Calculated properties

According to r²SCAN on r²SCAN+rVV10 geometries, intact adsorbed AlHMe2 on hydroxylated monoclinic HfO2(-111), with 2.3 terminal OH and 2.3 bridging OH per nm² (coverage 0.76 per nm²) (remark: a bond of the surface opens) has a vacuum-level shift upon adsorption (vs. the adsorbate-free surface) of 0.17 eV.
According to r²SCAN on r²SCAN+rVV10 geometries, intact adsorbed Zr(NMe2)4 on dehydrated amorphous SiO$_{2}$ with strained, exposed Si sites and 1.4 free OH/nm² (surface coverage 0.69 nm⁻²) (remark: one small patch, and a learned potential made the glass; the surface is metastable, as it has a lower form) has a vacuum-level shift upon adsorption (vs. the adsorbate-free surface) of -1.71 eV.
According to r²SCAN on r²SCAN+rVV10 geometries, intact adsorbed NH on bare α-Al$_{2}$O$_{3}$ (0001) substrate (surface coverage 0.73 nm⁻²) has a vacuum-level shift upon adsorption (vs. the adsorbate-free surface) of 0.08 eV.
At the r²SCAN on r²SCAN+rVV10 geometries level, reacted trifluoroacetylacetone (enol) (split into C5H4F3O2 (with no bond to the surface) and H (on N)) on (0001) face of beta-Si$_{3}$N$_{4}$ bearing 6.0 NH$_{2}$ and 6.0 NH species per square nanometre (surface coverage 0.67 nm⁻²) (remark: other products may be lower) shows a vacuum-level shift upon adsorption (vs. the adsorbate-free surface) of 0.76 eV.